{"formula": "La6C2SnSb", "sg": "Fm-3m", "xc": "HSE03", "Hill-averaged Poisson ratio": 0.225, "polycrystalline P-wave velocity [km s⁻¹]": 4.426, "speed of sound (shear waves, polycrystal) [km s⁻¹]": 2.638, "ΘD (elastic) [K]": 285.9}
{"formula": "fluorite-type MgH2", "xc": "DFT-PBEsol", "Hill-averaged Poisson ratio": 0.339}
{"formula": "CaBa2SeO6", "sg": "Fm-3m", "xc": "vdW-DF3-opt2", "Hill-averaged Poisson ratio": 0.242, "polycrystalline P-wave velocity [km s⁻¹]": 6.104, "speed of sound (shear waves, polycrystal) [km s⁻¹]": 3.560, "ΘD (elastic) [K]": 488.9}
{"formula": "TaKO3", "sg": "Pm-3m", "case": "starting from the P4mm structure", "xc": "SevenNet-0+D3(BJ) (machine-learned potential)", "Hill-averaged Poisson ratio": 0.247, "polycrystalline P-wave velocity [km s⁻¹]": 7.075, "speed of sound (shear waves, polycrystal) [km s⁻¹]": 4.102, "ΘD (elastic) [K]": 578.1, "lab value": "Poisson's ratio 0.27, Debye temperature 311 K (single crystal)"}
{"formula": "Al12Cr", "sg": "Im-3", "xc": "DFT-PBEsol", "Hill-averaged Poisson ratio": 0.239, "polycrystalline P-wave velocity [km s⁻¹]": 7.604, "speed of sound (shear waves, polycrystal) [km s⁻¹]": 4.455, "ΘD (elastic) [K]": 584.1}
{"formula": "FeRuZrGe", "sg": "F-43m", "xc": "DFT-r2SCAN", "Hill-averaged Poisson ratio": 0.290, "polycrystalline P-wave velocity [km s⁻¹]": 6.140, "speed of sound (shear waves, polycrystal) [km s⁻¹]": 3.339, "ΘD (elastic) [K]": 456.0}
{"formula": "Li2ZnSn", "sg": "F-43m", "xc": "DFT-PBEsol", "Hill-averaged Poisson ratio": 0.251, "polycrystalline P-wave velocity [km s⁻¹]": 4.159, "speed of sound (shear waves, polycrystal) [km s⁻¹]": 2.398, "ΘD (elastic) [K]": 310.9}
{"formula": "Pb4Po3Te", "sg": "Pm-3m", "xc": "DFT-r2SCAN", "Hill-averaged Poisson ratio": 0.248, "polycrystalline P-wave velocity [km s⁻¹]": 2.846, "speed of sound (shear waves, polycrystal) [km s⁻¹]": 1.648, "ΘD (elastic) [K]": 164.1}